First-principles data

Sr2Si2S3O3 in Fmmm | WC (remark: doubtful: it includes the strain energy of another functional's geometry) | enthalpy of mixing ΔH_mix from the Pm-3m end members SrSiO3 and SrSiS3: 264.2 meV per atom